formula  case  theory  remark  initial-state Ta 4f BE with the defect minus that without it, for one atom 1.9 Å from the defect center [eV]  initial-state Ta 4f BE with the defect minus that without it, for one atom 2.0 Å from the defect center [eV]  initial-state Hf 4f BE with the defect minus that without it, for one atom 2.1 Å from the defect center [eV]  initial-state O 1s BE with the defect minus that without it, for one atom 2.4 Å from the defect center [eV]  initial-state contribution to the defect-induced O 1s binding-energy shift ΔEB, averaged over 2 atoms at a distance of 2.5 Å from the defect center [eV]  defect-induced initial-state N 1s binding-energy shift for one atom 2.7 Å from the defect center (lower-valued of 2 site types at that distance) [eV]
amorphous HfO2 between TaN(001) electrodes with 4.8 more O per nm²  interstitial N (1.6 Å into the amorphous HfO2 from the electrode's outer plane; nearest its centre are N at 0.0 Å, Ta at 1.9 Å and Ta at 2.0 Å) in a stack  PBEsol on r2SCAN geometries  atoms' shifts narrowly missed their lab check; one small model of the interface; the stack has a lower, rebuilt form; includes a wider rearrangement of the stack  -0.08  -0.89  -0.43  -0.12  -0.34  -1.24